Simulation summary

formula & space group & method & near-Fermi-level density of states (DOS, window half-width ≈ 0.2 eV) [states/eV per atom] \\
\hline
InGeP & P6$_3$mc, No. 186 & DFT-HSE06 & 0.333 \\
Mo3Pt5 & P4/mmm & DFT-HSE06 & 0.500 \\